DFT results

Crystal & Symmetry & Theory & Crystal density [g/cm^3] & Formation energy ΔE_cp relative to the most competing phases [meV per atom] & Cohesive energy [eV/atom] \\
\hline
InSnBr3 & Cmcm, no. 63 & r2SCAN+rVV10 & 4.81 & 30 & 2.89 \\